| Compound | Space group | Case | Functional | Work function [eV] |
|---|---|---|---|---|
| Ta2GaAl | Pmmm | (110) surface, 11.6 Å film | DFT-r2SCAN | 4.68 |